| Formula | Space group | Case | Functional | Remark | Result |
|---|---|---|---|---|---|
| baddeleyite (zirconium dioxide) | - | N–F defect pair (N$_{O}$–F$_{O}$), charge +1, spin 1/2, on the O site with 3 Zr at a mean 2.09 Å and the O site with 3 Zr at a mean 2.09 Å, about C1 symmetry, nucleus: Zr with 5 O at 2.05 to 2.22 Å, 1 N at 2.13 Å and 1 F at 2.35 Å, 2.13 Å from the atom with the most spin | r²SCAN on HSE06 geometries | this charge is never the stable one; the isotropic part is numerically unsure by about 3 MHz; the isotropic part lacks core polarization; in a test radical the isotropic part was over 25% off the all-electron value | isotropic ⁹¹Zr hyperfine coupling a 15.8 MHz |
| Al$_3$Ru$_2$ | I4/mmm, no. 139 | atomic site-swapping disorder, long-range order parameter S = 0.75 (S = 1 fully ordered, S = 0 fully random), ferromagnetic starting moments | LDA on PBEsol geometries | relaxed without spin | mean size of an atom's magnetic moment 0.01 μB; largest size of an atom's magnetic moment 0.87 μB |
| an O vacancy with added F near the interface of SiO2 on the polar faces of 4H-SiC | - | 2.6 Å into the amorphous SiO2 from interface 1, the Si face, (0001), of 4H-SiC against SiO2 | r2SCAN | one site in one model; not checked against measurements | binding energy (positive if bound) relative to interstitial F 3.2 Å into the amorphous SiO2 (Fermi level at the VBM of 4H-SiC) 4.70 eV |
| hydroxylated m-HfO$_2$(-111) slab with 2.3 singly coordinated and 2.3 bridge-bonded OH groups per nm² of surface | - | N atom (in C16H40N4Ta; bonded to C and Ta) of reacted Ta(NtBu)(NEt2)3 (turned into C16H40N4Ta (with H from the slab, on O)), 0.57 nm⁻² coverage | PBEsol ΔSCF on r²SCAN+rVV10 geometries | not checked against measurements; other products may be lower | core-level N 1s binding-energy shift (relative to N bonded to C and Ta in gaseous Ta(NtBu)(NEt2)3) -0.24 eV |
| planar-constrained hexagonal h-GaN with 8.33% of the cations replaced by In | - | ε$_{xx}$ = ε$_{yy}$ = -1% referred to the wurtzite phase's (0001) plane, one SQS realization, Ga$_{44}$In$_4$N$_{48}$ | r²SCAN+rVV10 | not checked against measurements | energy relative to the wurtzite film 620.2 meV per formula unit |
| hydroxylated bixbyite In$_2$O$_3$(111), OH_br density = 3.4 nm⁻² (br = bridging) | - | reaction O-Sn(tBu)(NMe2)2* + H2O → O-Sn(tBu)(NMe2)(OH)* + HNMe2 (co-reactant's ligand exchange; following O-H* + Sn(tBu)(NMe2)3 → O-Sn(tBu)(NMe2)2* + HNMe2; the grafted Sn is bonded to one O of the surface), 1.78 nm² slab cell | rev-vdW-DF2//r²SCAN+rVV10 | r2SCAN+rVV10 missed its lab check on barriers; a higher saddle may lie on the way | activation barrier (from the adsorbed state) 0.96 eV; transition-state energy (relative to the separated reactants) 0.22 eV; reverse barrier (from the adsorbed products) 0.49 eV |
| (2×2)-O_fcc/Ir(111) at θ_O = 0.25 | - | N atom (in C4H11NSi; bonded to 2 C and Si, and to Ir of the surface) of reacted SiH3(NEt2) (split into C4H11NSi (on Ir and O), OH (with O from the slab, with no bond to the surface) and H (on Ir)), 0.98 nm⁻² coverage | PBEsol ΔSCF on r²SCAN+rVV10 geometries | not checked against measurements; other products may be lower | core-level N 1s binding-energy shift (relative to N bonded to 2 C and Si in gaseous SiH3(NEt2), after adding the adsorbate-free surface's work function) 0.21 eV |
| α-cristobalite SiO2(101) with 4.9 single silanols per nm² | - | etch step (*O)SiF3 + HCl(g) + H2O(g) → *OH + H2O(g) + SiClF3(g) (HCl breaking the last Si-O back bond, with H2O as the proton's relay; once the site has reacted with 2 HF), 1.63 nm² cell | HSE06-D3(BJ)//r²SCAN+rVV10 with a CCSD(T) cluster correction | r2SCAN+rVV10 missed its lab check on barriers; a higher saddle may lie on the way; a proton is already shared or passed in the adsorbed state; the saddle covers only a later part of the step; the saddle may be that of another motion | activation barrier (from the adsorbed state) 1.18 eV; overall barrier (largest rise from any state to a later one, desorption included) 1.54 eV |
| 3C-silicon carbide | - | vacancy–C defect pair (V$_{Si}$–C$_{Si}$), 3C, q = -1, Cs symmetry | RPBE at r²SCAN's lattice | - | bond length C-C (the shortest at the defect) 1.569 Å |
| Re single atom + V_Se(top) in free-standing 1H-MoSe$_2$ monolayer | - | relaxed adsorption geometry, approach from above, periodic sheet of 80 atoms | HSE06+rVV10 on r²SCAN+rVV10 geometries | - | highest filled level relative to the vacuum (on the atom's side) -5.62 eV; lowest empty level relative to the vacuum (on the atom's side) -3.82 eV |
| amorphous MgAl2O4 | - | reaction Al-O + HF → Al-F + H-O of one molecule with one Al-O bond, at one 1.73 Å bond picked as typical, with the attacked Al bonded to 4 O, and the leaving O to 2 Al and 2 Mg at angles of 118°, 127° and 130° to the bond | rev-vdW-DF2 on r²SCAN+rVV10 geometries | the same calculation in r2SCAN+rVV10 missed its lab check on reaction energies; a learned potential made the glass; other bonds change too; the search is unsure in glasses with a metal; the molecule falls apart with no barrier; the attacked bond doesn't fully break | reaction energy (from the free gas and the empty glass, negative if favourable) -0.35 eV |
| Be/Ge co-substituted wurtzite GaN with cation-site fractions of 16.7% Be and 16.7% Ge | - | no applied stress, one SQS realization with cell contents Ga$_{32}$Be$_8$Ge$_8$N$_{48}$, uniformly poled (one domain) | r²SCAN+rVV10 | not checked against measurements | piezoelectric constant e33 0.61 C/m²; piezoelectric constant e31 -0.32 C/m²; piezoelectric constant e15 -0.22 C/m²; piezoelectric constant e31,f of a clamped film -0.45 C/m² |
| (Zn, Nb) co-doped CaTiO$_3$ perovskite (1 Zn and 2 Nb on Ti sites per 8 f.u.) | - | minimum-energy configuration among those examined, symmetry P1, at zero applied stress | HSE06 on r²SCAN+rVV10 geometries | not checked against measurements | calculated band gap 3.26 eV |
| (111) face of bare rhodium | - | ordered monolayer of the alkyne C8H6 (R-C≡CH → RCC* + ½ H2, R = phenyl) | rev-vdW-DF2 | not checked against measurements; a small difference, which magnifies errors | reaction energy per added molecule (on going from 3.22 to 4.02 per nm², negative if favourable) -2.6 eV; reaction energy per added molecule (on going from 4.02 to 4.60 per nm², negative if favourable) -1.0 eV |
| Ga on Al's site near the interface of amorphous Al2O3 on amorphous InGaZn4O7 | - | 1.8 Å into the amorphous Al2O3 from interface 2, at a site bonded to 5 O | HSE06 | one site in one model | net spin moment (charge state +2) 0.00 μB; length of the Ga atom's shortest bond, to O (charge state +2) 1.826 Å; intrinsic atomic orbital (IAO) charge of the Ga atom (charge state +2) 1.10 e |
| gaseous Cd2Br4 in the saturated vapor over solid CdBr2 | - | layered structure, space group R-3m, 1 formula unit per primitive cell | PBE0-D4//rev-vdW-DF2 | the same calculation in rev-vdW-DF2 missed its lab check on differences between like compounds; melting and decomposition are ignored; the volume may be wrong, to judge by measurements | mole fraction (at the temperature where the vapor pressure is 1 Torr) 0.0042 |
| aluminum nitride | - | Tc at the Al position, total magnetic moment 0 μB for q = 0 and 1 μB for q = -1, metastable configuration at q = -1 | HSE06 | such values missed their lab check | relaxation energy (charge 0, from the geometry of charge -1) 0.79 eV; Huang Rhys factor (charge 0, from the geometry of charge -1) 12; effective phonon energy (charge 0, along the 0/-1 configuration coordinate) 57 meV; relaxation energy (charge -1, from the geometry of charge 0) 0.74 eV; Huang Rhys factor (charge -1, from the geometry of charge 0) 12; effective phonon energy (charge -1, along the 0/-1 configuration coordinate) 53 meV |
| Co at the coincidence boundary between Rh (111) and TiN (001) | - | substituting at the most open Rh lattice site, areal density one solute per 1.00 nm², 16:11 cell matching, rotation angle 4.3°, TiN in-plane strains of 2.4% and -0.8% | r2SCAN | not checked against measurements; an idealized interface, with no sites tried inside the TiN | segregation energy from a substitutional site in bulk Rh (negative if bound) 0.03 eV |
| bare (001) surface of C54-TiSi$_2$ | - | C atom (bonded to 3 H and N; one of 8 alike) of intact adsorbed Hf(NMe2)4, 0.64 nm⁻² coverage | PBEsol ΔSCF on r²SCAN+rVV10 geometries | not checked against measurements; the thin slab distorts; the surface is metastable, as it has a lower form | core-level C 1s binding-energy shift (relative to C bonded to 3 H and N in gaseous Hf(NMe2)4, a mean over 8 such atoms, after adding the adsorbate-free surface's work function) -1.55 eV |
| rearranged form of amorphous InGaZnO4 with OH, then modified (OH replaced by Br: 6.9 per nm²) | - | recoil ejection of ZnBr from the surface, kick along the outward normal to the group ZnBr as a whole with ligands that it shared with its neighbours, which has 2 Zn-O, 1 Zn-Br, 1 Br-In and 1 Br-Zn bonds to the surface and whose Zn lies 1.66 Å below the highest atom, 1.16 nm² cell at 0 K, one trajectory after a recoil of 4.775 eV, the departing fragment being the kicked atoms with any ligands that hung on them, less any that have broken away | r²SCAN molecular dynamics | may be off, as the trajectory didn't conserve energy well; a learned potential made the glass | magnetic moment within the departing fragment's atomic spheres (at 23.04 fs) 0.00 μB; magnetic moment within the departing fragment's atomic spheres (at 44.04 fs) 0.00 μB; magnetic moment within the departing fragment's atomic spheres (at 74.04 fs) 0.00 μB; magnetic moment within the departing fragment's atomic spheres (at 104.04 fs) 0.00 μB; magnetic moment within the departing fragment's atomic spheres (at 140.04 fs) 0.00 μB; magnetic moment within the departing fragment's atomic spheres (at 179.04 fs) 0.00 μB |
| the gas-phase dissociative ionization e⁻ + Zr(tBu)(OMe)3 → Zr(tBu)(OMe)2 + OCH3⁺ (rearranged) + 2 e⁻ | - | - | r²SCAN-D4//ωB97X-D3(BJ) | not checked against measurements | thermochemical threshold energy at 0 K 12.23 eV |
| amorphous 2:3:1 indium-gallium-zinc oxide | - | O atom (neighbours In at 2.08 Å (which has 5 O), Ga at 2.11 Å (5 O), In at 2.14 Å (5 O), Zn at 2.14 Å (4 O); 2.79 Å from the defect) at an O vacancy (charge +2; the missing O was bonded to 1 In, 1 Ga and 1 Zn; nearest metals Zn at 2.3 Å, In at 2.4 Å, Ga at 2.6 Å, In at 3.0 Å and In at 3.2 Å) | r²SCAN with a full core hole | such values missed their lab check; a learned potential made the glass; includes a lasting rearrangement of the glass | shift of the onset of the O K-edge absorption (relative to the same atom without the defect) -0.34 eV; shift of the centroid of the O K-edge absorption (relative to the same atom without the defect) -0.67 eV |
| bare β-Si3N4(0001) | - | C atom (bonded to H, 2 C and Zr) of intact adsorbed ZrCp(NMe2)3, coverage 0.67 per nm² | r²SCAN ΔSCF on r²SCAN+rVV10 geometries | its lab check passed, but had no case like this; the surface is metastable, as it has a lower form; partly dissociated, with a bond stretched by over 18% | core-level C 1s binding energy (from the vacuum level of the adsorbate-free surface, calibrated to one measured line) 289.18 eV |
| the gas-phase ligand exchange Rh(hfac)(CO)2 + Al(CH3)2Cl → RhCl(CO)2 + Al(hfac)(CH3)2 | - | hfac: hexafluoroacetylacetonate | ωB97M-V//ωB97X-D3(BJ) | - | Eckart tunneling factor at the highest transition state (100 °C) 1; Eckart tunneling factor at the highest transition state (200 °C) 1; Eckart tunneling factor at the highest transition state (300 °C) 1; Eckart tunneling factor at the highest transition state (400 °C) 1 |